According to rev-vdW-DF2, Bi2 Ge1 Sb2 Te7 (space group P-3m1, trigonal) (under biaxial strain of +1% in the (0001) plane) has a perpendicular strain ε$_⊥$ along the (0001) normal of -1.122 %.
At the PBEsol level, C2 Cr1 Mo1 (space group P6$_3$/mmc, hexagonal) (under biaxial strain of +1% in the (0001) plane) shows a perpendicular strain ε$_⊥$ along the (0001) normal of -0.490 %.
According to PBEsol, 24R-carborundum (under biaxial strain of +2% in the (0001) plane) has a perpendicular strain ε$_⊥$ along the (0001) normal of -0.404 %.
At the PBEsol level, Br1 Cr1 Li1 P1 (space group P3m1, trigonal) (under biaxial strain of +1.5% in the (0001) plane) shows a perpendicular strain ε$_⊥$ along the (0001) normal of -1.009 %.
At the PBEsol level, InAlPBi (space group R3m) (-4.5% biaxial strain in the (0001) plane) shows a perpendicular strain ε$_⊥$ along the (0001) normal of 2.922 %.
At the r2SCAN+D3(BJ) level, S7 Sn4 Te1 (space group P3m1, trigonal) (under biaxial strain of +3% in the (0001) plane) shows a perpendicular strain ε$_⊥$ along the (0001) normal of -2.373 %.
According to PBEsol, wurtzite SiGe (under biaxial strain of +1% in the (0001) plane) has a perpendicular strain ε$_⊥$ along the (0001) normal of -0.278 %.
At the PBEsol level, wurtzite indium monoarsenide (under biaxial strain of +2% in the (0001) plane) shows a perpendicular strain ε$_⊥$ along the (0001) normal of -1.142 %.
According to PBE, C5 Ge1 Si5 Sn1 (space group P3m1, trigonal) (under biaxial strain of +1% in the (0001) plane) has a perpendicular strain ε$_⊥$ along the (0001) normal of -0.525 %.
According to PBEsol, Ag1 Ca1 Ga1 Sb2 (space group P3m1, trigonal) (under biaxial strain of -2% in the (0001) plane) has a perpendicular strain ε$_⊥$ along the (0001) normal of 1.853 %.
According to LDA, MnTe (manganese monotelluride) (space group P6$_3$/mmc, hexagonal) (under biaxial strain of +1.2% in the (0001) plane) has a perpendicular strain ε$_⊥$ along the (0001) normal of -0.686 %.
At the PBEsol level, Al1 Ga2 N3 (space group P3m1, trigonal) (under biaxial strain of +4.5% in the (0001) plane) shows a perpendicular strain ε$_⊥$ along the (0001) normal of -1.750 %.
At the PBE level, LiI (space group P63mc) (-1.2% biaxial strain in the (0001) plane) shows a perpendicular strain ε$_⊥$ along the (0001) normal of 1.027 %.
At the PBEsol level, Co6 Ge2 Mg1 Si4 (space group P3m1, trigonal) (under biaxial strain of +1% in the (0001) plane) shows a perpendicular strain ε$_⊥$ along the (0001) normal of -0.387 %.
At the PBEsol level, Cu2 P2 Zr1 (space group P-3m1, trigonal) (under biaxial strain of +1.6% in the (0001) plane) shows a perpendicular strain ε$_⊥$ along the (0001) normal of -1.196 %.
At the PBEsol level, C1 Cr1 Nb1 Si1 (space group R3m, rhombohedral) (under biaxial strain of +2% in the (0001) plane) shows a perpendicular strain ε$_⊥$ along the (0001) normal of -1.790 %.